Computed values

compound & system & method & remark & result \\
\hline
low-density amorphous structure of InGaZnO$_4$ at 4.75 grams per cubic centimetre & Ga atom (bonded to 4 O at 1.80 to 1.89 Å), defect-free, quenched sample 1 & r2SCAN & such values missed their lab check; a learned potential made the glass & C_Q (e²qQ/h) of ⁷¹Ga 15.8 MHz; quadrupole asymmetry parameter η 0.79 \\
α-quartz SiO$_2$ & complex of substitutional Mg on the Si site and an interstitial H atom, net spin 1 μB at charge +2 and 0 μB at charge +1 & r2SCAN & it has rearranged away from the named sites; the same atoms are lower as another defect; one charge would lose its carrier to a band; from an extrapolated curve; such barriers missed their lab check, and real ones can be far lower & height of the crossing point above the initial-state minimum in the configuration coordinate diagram, hole capture at q = +1 0.46 eV; non-radiative hole-capture barrier by Marcus theory, starting from charge state +1 0.47 eV \\
m-HfO$_2$ & substitutional Mg on the Hf site, in its lowest form at each charge & HSE06 & not checked against measurements & relaxation volume for q = -2, E$_F$ at the VBM 1.6 Å3; relaxation volume at charge -2, Fermi level at the bottom of the conduction band 1.4 Å3; slope of defect formation energy vs. (001) biaxial tensile strain, charge state -2, Fermi level at VBM -68 meV/%; strain derivative of the defect formation energy under uniaxial tension along [100], charge state -2, Fermi level at the VBM -82 meV/% \\
[1$\bar{1}$00]-tilt (11$\bar{2}$5) symmetric grain boundary in hexagonal close-packed ruthenium & - & r2SCAN & - & distance from the center of the largest interstitial hole to the nearest nucleus 2.22 Å \\